According to WC, the (110) facet of BaSrO2 (space group P4/mmm, tetragonal) (5.4 Å thin film) has a surface energy of 0.46 J/m². At the DFT-PBEsol level, the (10-10) surface of CuAl3 (space group P-3m1) (7.3 Å film) shows a surface energy of 0.76 J/m². According to PET-OMat-S (machine-learned potential), the (100) facet of In3P2As (space group Imm2, orthorhombic) (4.2 Å thin film) has a surface energy of 0.43 J/m². At the DFT-PBE level, the (11-20) facet of Zr2Co2PSb (space group R3m, rhombohedral) (4.2 Å thin film) shows a surface energy of 1.63 J/m². At the DFT-PBEsol level, the (11-20) facet of Ga3Al2Sb5 (space group R3m, rhombohedral) (4.3 Å thin film) shows a surface energy of 0.49 J/m². According to SevenNet-l3i5 (machine-learned potential), the (100) facet of PbZnPF (space group P4/nmm, tetragonal) (4.0 Å thin film) has a surface energy of 0.27 J/m². According to EAM (force field), the (010) facet of W2Ag (space group Fmmm, orthorhombic) (11.1 Å thin film) has a surface energy of 1.85 J/m². According to revPBE, the (010) facet of GaAl2Bi3 (space group Imm2, orthorhombic) (13.5 Å thin film) (remark: doubtful: it includes the strain energy of another functional's geometry) has a surface energy of 0.36 J/m².